First-principles data

r2SCAN run on Mn-for-Si substitution at the (101) twin interface in MnP-type NiSi, replacing the least crowded silicon atom, one solute atom for every 1.01 nm² (remark: not checked against measurements) finished: E_seg vs. substitutional solute in bulk NiSi (E_seg < 0: segregation favored) = -0.38 eV